DFT results

crystal & space group & system & theory & remark & result \\
\hline
Σ3 [1$\bar{1}$0]-axis symmetric tilt grain boundary with (111) boundary plane in fcc Au & - & pulled along its normal at 0 K with the lateral lattice held, 12-site bicrystal 2.9 Å across at its narrowest with boundaries 14 Å apart, 450 eV cutoff, strain counted from the clean bicrystal's length, tension positive & RPBE & - & normal stress (at 13.5% strain) 7.4 GPa \\
4H-SiC & P6$_{3}$mc, no. 186 & vanadium dopant on a Si site next to an Al dopant on a Si site, 4H polytype, charge 0, on the Si site with 4 C at 1.89 to 1.90 Å and the Si site with 4 C at 1.88 to 1.89 Å & DFT-r2SCAN & such values missed their lab check & initial-state Si 2p binding-energy shift from the perfect crystal (mean over 2 atoms 4.1 Å from the defect's centre, the lower in value of 2 sorts there) -0.17 eV; initial-state Si 2p binding-energy shift from the perfect crystal (mean over 2 atoms 4.1 Å from the defect's centre, the higher in value of 2 sorts there) 0.19 eV; initial-state C 1s binding-energy shift from the perfect crystal (one atom 4.5 Å from the defect's centre) 0.20 eV; initial-state Si 2p binding-energy shift from the perfect crystal (one atom 4.6 Å from the defect's centre) 0.17 eV \\
CdTe & - & Al interstitial (Al$_{\mathrm{i}}$) & r2SCAN+rVV10 & the guest may have taken a host atom's site & distance from the Al atom to its nearest neighbour, Te (charge +2) 2.65 Å; distance from the Al atom to its nearest neighbour, Cd (charge +1) 2.62 Å \\
solid Os(cod)(C7H7F) (C7H7F has SMILES Cc1ccc(F)cc1) & - & molecular crystal, space group P21/c, 4 formula units per primitive cell, hypothetical packing copied from the Ru analogue, an ordered model of a disordered crystal & rev-vdW-DF2 & this method missed its lab check on differences between like compounds & change in zero-point energy on sublimation -3.3 kJ/mol \\
Si0.5Ge0.5(100)-(2×1), with one H on each dimer atom & - & etch step (*Ge)(*Si)(*SiH)Ge(OH) + H2O(g) → (*Ge)(*SiH)Ge(OH)2 + *SiH (H2O breaking the Ge-Si back bond), at the Ge that starts bonded to O at 1.81, Si at 2.40, Si at 2.48 and Ge at 2.45 Å, whose 2.40 Å bond breaks, 1.22 nm² cell & r2SCAN+rVV10 & one random arrangement of the alloy & zero-point correction to the activation barrier (from the adsorbed state) -0.11 eV; zero-point correction to the transition-state energy (relative to the separated reactants) -0.04 eV; zero-point correction to the adsorption energy before reaction 0.07 eV; zero-point correction to the reaction energy (from the separated reactants to the product) 0.01 eV \\
Al & Fm-3m & S migration by the interstitial mechanism, at the highest saddle for diffusion in three dimensions, S next to 6 Al, host Al displaced off the lattice sites & DFT-r2SCAN & - & vibrational energy ħω of S in the fixed host (lower of two modes across the path) 24 meV; vibrational energy ħω of S in the fixed host (higher of two modes across the path) 41 meV \\
Al(CH$_{3}$)$_{3}$I* dissociation into Al(CH$_{3}$)$_{2}$I* and CH$_{3}$* on Mo(111) & - & - & rev-vdW-DF2 & this method missed its lab check; only an estimate, as no saddle converged; further bonds break past the saddle; the top lies below the separated reactants or products & activation barrier from the adsorbed reactant -0.08 eV \\
complex of one oxygen vacancy and 2 fluorine atoms near the a-HfO$_{2}$/a-SiO$_{2}$ interface & - & 2.7 Å into the amorphous HfO2 from interface 1 & HISS & one site in one model; a metastable level in HSE06; involves a charge at which the stack's own anions bond to each other; the same calculation in HSE06 missed its lab check & transition level above valence band of amorphous HfO2 (+2/+1) 2.93 eV \\
reaction SiH$_{2}$Cl$_{2}$* → SiHCl$_{2}$* + H* on Ni-terminated δ-Ni$_{2}$Si(100) (axes b < a < c) precovered with 5.7 CO per nm² & - & 1.05 nm² cell & optB88-vdW//rev-vdW-DF2 & not checked against measurements; the layer rearranges into a higher form than its reference, and a lower one may exist; an adsorbed state may be short-lived & reaction energy (each species adsorbed separately) -0.07 eV \\
polar orthorhombic Hf$_{0.5}$Zr$_{0.5}$O$_{2}$(001) thin film (space group Pca2_1) with silicon-terminated CoSi$_{2}$(001) top and bottom electrodes shorted together & - & 8 cation planes thick, ordered alloy, fluorite-type CoSi2 strained to fit the film, abrupt single-domain model, polarization counted from cubic fluorite, with 1/2 O removed and 1/2 N added for each outermost cation at its top interface, at the bottom electrode & PBEsol on r2SCAN+rVV10 geometries & the same calculation in r2SCAN+rVV10 missed its lab check; the electrode is strained by up to 5.1%; includes any change in the interface's bonding & change in the electron barrier on polarization switching (pointing away from the electrode minus toward it) 0.05 eV \\
reaction Hf(CH3)2Cp2* + H* → Hf(CH3)2(Cp)* + CpH* on Si-terminated HfSi(210) (axes b < c < a) & - & - & r2SCAN+rVV10//rev-vdW-DF2 & the same calculation in rev-vdW-DF2 missed its lab check; only an estimate, as no saddle converged & activation barrier from the separately adsorbed reactants 1.01 eV \\
diamond(100)-(2×1), with one H on each dimer atom & - & etch step (*C)2(*CH)CH + H(g) → (*C)(*CH)CH2 + *C• (H• breaking the C-C back bond), 1.01 nm² cell & rev-vdW-DF2//r2SCAN+rVV10 & not checked against measurements & adsorption energy before reaction (negative if bound) -0.11 eV; reaction energy (from the separated reactants to the product) 0.58 eV \\
fluorine substituting for oxygen in amorphous indium gallium zinc oxide (In:Ga:Zn = 1:3:6) & - & - & HISS & a learned potential made the glass; not checked against measurements; a lower hop is often missed; one hop doesn't show how mobile it is & standard deviation over sites of the lowest single-hop barrier (charge +1, F moves to another place) 0.63 eV \\
aqueous cleavage of the Si-N bond of Si(OSi(OH)3)(OH)2-NHSiH3 (a cluster model of nitride with silica on it) by F⁻ with NH4⁺ & - & 3 further explicit waters, etchant at 1 mol/L, its parts already together, associative path & ωB97M-V/SMD//B3LYP-D4 & this method missed its lab check; ωB97M-V's Si-N barriers are far below those from measured etch rates & Gibbs energy barrier at 25 °C (largest rise from the reactants or any minimum reached first) 38.1 kJ/mol; log10 of the Eyring rate per bond in s⁻¹ (25 °C, 1 mol/L of preassociated etchant) 6.1 \\
reaction Ir(hfac)(CO)2(g) + 1/2 BH3(g) → Ir(s) + 1/2 BH2OC(CF3)(CHC(CF3)(O))(g) + 1/2 Hhfac(g) + 2 CO(g) & - & Hhfac: hexafluoroacetylacetone (enol), hfac: hexafluoroacetylacetonate & optB88-vdW//rev-vdW-DF2 & this method missed its lab check, putting depositions too far uphill & electronic reaction energy 0.41 eV; reaction free energy with each gas at 1 bar (200 °C) -0.72 eV; reaction free energy with each gas at 1 bar (300 °C) -0.94 eV; reaction free energy with each gas at 1 bar (400 °C) -1.16 eV \\
amorphous InZnO_x (In/Zn = 1/3) & - & In atom (neighbours O at 2.09, 2.12, 2.22 and 2.31 Å; H at 1.75 Å; nearest metal In at 3.13 Å; 1.75 Å from the defect) at an O vacancy holding two H (charge +2; as one H on metal and a hydroxyl; the missing O was bonded to 3 In and 1 Zn; nearest metals Zn at 1.7 Å, In at 2.0 Å, In at 2.6 Å, In at 3.0 Å and In at 3.6 Å) & DFT-r2SCAN & such values missed their lab check, which had only other elements; a learned potential made the glass & quadrupole coupling C_Q of ¹¹⁵In -258 MHz; field-gradient asymmetry η 0.79 \\
the gas-phase protolysis Pt(CH3)(OH)(CO)2 + H2O → Pt(OH)2(CO)2 + CH4 & - & - & ωB97M-V//ωB97X-D3(BJ) & this method missed its lab check on transition metals' reaction enthalpies & reaction enthalpy at 298 K 8.2 kJ/mol; Gibbs energy of reaction at 100 °C and 1 bar 12.5 kJ/mol; Gibbs energy of reaction at 200 °C and 1 bar 13.6 kJ/mol; Gibbs energy of reaction at 300 °C and 1 bar 14.7 kJ/mol; Gibbs energy of reaction at 400 °C and 1 bar 15.8 kJ/mol \\
CH$_{2}$CH* → CH$_{2}$C* + H* over the clean Al-terminated D023-ZrAl$_{3}$(110) surface & - & - & r2SCAN+rVV10//rev-vdW-DF2 & the same calculation in rev-vdW-DF2 missed its lab check & activation barrier from the adsorbed reactant 0.90 eV \\
GaN & - & Mg–B complex (Mg$_{\mathrm{Ga}}$–B$_{\mathrm{Ga}}$), charge 0, spin 1/2, about C1 symmetry, nucleus: N with 4 Ga at 1.94 to 1.96 Å, 2.97 Å from the atom with the most spin & PBEsol on HSE06 geometries & - & isotropic ¹⁴N hyperfine coupling a 2.91 MHz; axial ¹⁴N hyperfine coupling b (A∥ = a + 2b) 3.13 MHz; quadrupole coupling eQVzz/h of ¹⁴N 0.24 MHz; net spin on the atom (in its Voronoi cell) 0.058 electrons \\
oxygen interstitial near the heterointerface of an amorphous HfO$_{2}$ film on amorphous InGaZnO$_{4}$ & - & 4.5 Å into the amorphous InGaZnO4 from interface 2, bonded to 2 O at charge +2, bonded to 1 In + 2 Zn at charge -2, Fermi level at the VBM of amorphous InGaZnO4, against O2 molecules & HISS & one site in one model; not checked against measurements & formation energy (charge 0) 1.26 eV \\
MgO & - & Sc–F complex (Sc$_{\mathrm{Mg}}$–F$_{\mathrm{O}}$), charge +1, spin 1/2, about C2v symmetry, nucleus: O with 5 Mg at 2.10 to 2.17 Å and 1 Sc at 2.12 Å, 2.12 Å from the atom with the most spin, mean of 2 alike & DD-PBE0 on HSE06 geometries & - & isotropic ¹⁷O hyperfine coupling a 1.85 MHz; axial ¹⁷O hyperfine coupling b (A∥ = a + 2b) -0.54 MHz; quadrupole coupling eQVzz/h of ¹⁷O 0.88 MHz; net spin on the atom (in its Voronoi cell) 0.002 electrons \\
ZrN & Fm$\bar{3}$m, no. 225 & in shear on (110) along [1-10], other stresses relaxed & DFT-r2SCAN & - & strain energy (at 1.4% shear strain) 1.6 meV/atom; strain energy (at 3.5% shear strain) 9.7 meV/atom; strain energy (at 7% shear strain) 38.6 meV/atom; strain energy (at 10.5% shear strain) 85.0 meV/atom \\
the reaction Ru(CH2CHCHCH2)(PhEt)* → Ru(CH2CHCHCH)(PhEt)* + H* on Ru(10-15) precovered with 5.9 O per nm² & - & 1.69 nm² cell, PhEt: ethylbenzene & rev-vdW-DF2 & this method missed its lab check on clean surfaces' barriers; the layer rearranges into a higher form than its reference, and a lower one may exist; the search may have missed a lower arrangement of the layer & activation barrier from the adsorbed reactant 0.54 eV; energy of the transition state relative to the gas-phase reactant -2.41 eV \\
GaAlSb$_{2}$ & P$\bar{4}$m2, no. 115 & Si dopant on a Ga site (Si$_{\mathrm{Ga}}$), an ordered alloy & r2SCAN+rVV10 with HSE06 band edges & this method missed its lab check & highest stable charge 1 e; lowest stable charge 0.00 e \\